Computed values

DFT-PBE run on MoWC (space group I-4m2), (100) surface, thickness t = 6.5 Å finished: nearest-neighbor distance averaged over all atoms = 2.079 Å, separation of the film's two opposite outermost atomic planes = 4.615 Å, minimum nearest-neighbour distance = 2.000 Å
DFT-PBE run on Ta2AsP (space group Imm2), (010) surface, thickness t = 3.4 Å finished: nearest-neighbor distance averaged over all atoms = 2.463 Å, separation of the film's two opposite outermost atomic planes = 4.808 Å, minimum nearest-neighbour distance = 2.425 Å
DFT-PBEsol run on AlAu, slab model of the (001) surface, ca. 12 Å thick, outermost aluminum exchanged for tin finished: nearest-neighbor distance averaged over all atoms = 2.598 Å, out-of-plane distance between the outermost atoms = 11.98 Å, minimum distance d_min from a substitution site to any atom in the rest of the slab = 2.816 Å
DFT-PBEsol run on B1 hafnium carbide, (110) surface, thickness t = 8.1 Å finished: nearest-neighbor distance averaged over all atoms = 2.231 Å, separation of the film's two opposite outermost atomic planes = 6.418 Å, minimum nearest-neighbour distance = 2.173 Å